Simulation summary

Within rev-vdW-DF2 with HSE06 band edges, Pb_Ga in tetragonal ordered Ga0.5Al0.5Sb (P-4m2, tetragonal) (ordered compound, μi set to the pure elements) (remark: not checked against measurements) is found to have an E_form (EF at midgap) of 1.27 eV and a stable charge state q at midgap EF of 1 e.